DFT results

Rb2SeCl6 (Fm-3m), share: 29
functional: PBE0 with 29% exact exchange
band gap calculated using PBE0 with 29% Hartree–Fock exchange: 4.04 eV